clean (0001) surface of ruthenium, reaction [C4H9N]H* + Ru(EtCp)2 → [C4H9N]Ru(EtCp)* + EtCpH (Ru(EtCp)2 = bis(ethylcyclopentadienyl)ruthenium) at a full inhibitor layer of butylamine (bound by BuNH2 → C4H10N* + ½ H2; 2.5 per nm²), 1.57 nm² supercell
functional: rev-vdW-DF2//r2SCAN+rVV10
remark: not checked against measurements; the separated products may be too high
overall energy change of reaction from isolated reactants to isolated products: 2.38 eV

CCHCH(O)CCC* fragmentation step giving CCCCHO* + CHC* on an Mo(110) slab
functional: rev-vdW-DF2
remark: not checked against measurements
ΔE of reaction with adsorbates at infinite separation: -1.00 eV